r²SCAN run on Ag-doped polar orthorhombic HfO2 (Pca2₁) with Ag on 6.25% of cation sites and charge-compensating vacancies on 4.69% of O sites, zero stress, single Hf30Ag2O61 SQS, lowest-energy unconstrained switching path found, 32 f.u. reversed (remark: not checked against measurements) finished: polarisation switching barrier = 17.9 meV per formula unit